First-principles data

r2SCAN+rVV10 run on MFM capacitor at V = 0 (film: Pca21 ZrO2 (001), both electrodes: TaC (111) with Ta termination), 8 cation planes thick, rock-salt TaC strained to fit the film, abrupt single-domain model, polarization counted from cubic fluorite, at the interface that the polarization points toward (remark: not checked against measurements) finished: height of the first electrode layer above the film's outermost cations = 2.63 angstrom, interface-plane rumpling on the electrode side = 0.20 angstrom, Q_Bader/A of the electrode's nearer half = 1.08 e/nm², mean Bader charge on the outermost oxygen atoms of the film = -1.34 e, greatest out-of-plane protrusion of the film's O atoms past its interfacial cation layer = 0.95 angstrom
r2SCAN+rVV10 run on short-circuited SrVO3/PbTiO3/SrVO3 (001) capacitor with a tetragonal P4mm film and VO2-terminated electrodes, 17 cation planes thick, ending in PbO, cubic perovskite SrVO3 strained to fit the film, abrupt single-domain model, at the interface that the polarization points toward (remark: not checked against measurements) finished: height of the first electrode layer above the film's outermost cations = 1.78 angstrom, interface-plane rumpling on the electrode side = 0.07 angstrom, Q_Bader/A of the electrode's nearer half = -1.93 e/nm², mean Bader charge on the outermost oxygen atoms of the film = -1.24 e, greatest out-of-plane protrusion of the film's O atoms past its interfacial cation layer = -0.24 angstrom
r2SCAN+rVV10 run on shorted metal-ferroelectric-metal structure of Pca2_1 Hf0.5Zr0.5O2(001) with W(110) as top and bottom electrodes, 8 cation planes thick, ordered alloy, bcc W strained to fit the film, abrupt single-domain model, polarization counted from cubic fluorite, with 1/6 O removed for each outermost cation at its top interface, polarized away from the top interface, at the interface that the polarization points toward (remark: not checked against measurements) finished: height of the first electrode layer above the film's outermost cations = 2.55 angstrom, interface-plane rumpling on the electrode side = 0.34 angstrom, Q_Bader/A of the electrode's nearer half = -0.12 e/nm², mean Bader charge on the outermost oxygen atoms of the film = -1.26 e, greatest out-of-plane protrusion of the film's O atoms past its interfacial cation layer = 0.89 angstrom
r2SCAN+rVV10 run on shorted metal-ferroelectric-metal structure of Pca2_1 Hf0.5Zr0.5O2(001) with Mo(110) as top and bottom electrodes, 8 cation planes thick, ordered alloy, bcc Mo strained to fit the film, single domain, polarization counted from cubic fluorite, with Si in place of all the outermost cations at its top interface, polarized away from the top interface, at the interface that the polarization points away from (remark: not checked against measurements; the film reconstructed here) finished: height of the first electrode layer above the film's outermost cations = 2.75 angstrom, interface-plane rumpling on the electrode side = 0.38 angstrom, Q_Bader/A of the electrode's nearer half = 4.66 e/nm², mean Bader charge on the outermost oxygen atoms of the film = -1.42 e, greatest out-of-plane protrusion of the film's O atoms past its interfacial cation layer = 1.57 angstrom
r2SCAN+rVV10 run on MFM capacitor at V = 0 (film: Pca21 ZrO2 (001), both electrodes: MoN (0001) with Mo termination), 8 cation planes thick, NiAs-type MoN strained to fit the film, abrupt single-domain model, polarization counted from cubic fluorite, at the interface that the polarization points away from (remark: not checked against measurements; the electrode is strained by up to 7.6%) finished: height of the first electrode layer above the film's outermost cations = 2.91 angstrom, interface-plane rumpling on the electrode side = 0.04 angstrom, Q_Bader/A of the electrode's nearer half = 3.37 e/nm², mean Bader charge on the outermost oxygen atoms of the film = -1.26 e, greatest out-of-plane protrusion of the film's O atoms past its interfacial cation layer = 1.37 angstrom
r2SCAN+rVV10 run on polar tetragonal (P4mm) PbTiO3(001) slab between the (001) faces of two short-circuited platinum electrodes, 13 cation planes thick, ending in PbO, fcc Pt strained to fit the film, abrupt single-domain model, at the interface that the polarization points away from (remark: not checked against measurements) finished: height of the first electrode layer above the film's outermost cations = 2.60 angstrom, interface-plane rumpling on the electrode side = 0.30 angstrom, Q_Bader/A of the electrode's nearer half = 0.85 e/nm², mean Bader charge on the outermost oxygen atoms of the film = -1.06 e, greatest out-of-plane protrusion of the film's O atoms past its interfacial cation layer = 0.46 angstrom
r2SCAN+rVV10 run on short-circuited TiN(111)/wz-AlN(0001)/TiN(111) heterostructure with each electrode terminated by its Ti plane, 10 cation planes thick, rock-salt TiN strained to fit the film, abrupt single-domain model, at the interface that the polarization points toward (remark: not checked against measurements; the film reconstructed here) finished: height of the first electrode layer above the film's outermost cations = 2.26 angstrom, interface-plane rumpling on the electrode side = 0.00 angstrom, Q_Bader/A of the electrode's nearer half = 4.58 e/nm², mean Bader charge on the outermost nitrogen atoms of the film = -2.41 e, greatest out-of-plane protrusion of the film's N atoms past its interfacial cation layer = -0.63 angstrom